DFT results

Compound; Space group; System; Theory; Theoretical largest eigenvalue gap in the neighborhood of the Fermi level [eV]; Theoretical E_LUMO − E_HOMO [eV]
Zn2CdMgO4; Amm2, No. 38; Cd-site Sn (Sn_Cd), substitution level 1/4; PBEsol+D3; 1.173; 1.173
gallium monoselenide; -; two-dimensional (2D) nanosheet; HSE06+D3(BJ); 3.032; 3.032